Calculated properties

| compound | symmetry | theory | lattice constant a [Å] | lattice constant c [Å] |
|---|---|---|---|---|
| Zr3Au2Al | #141 | DFT-r2SCAN | 8.739 | 12.36 |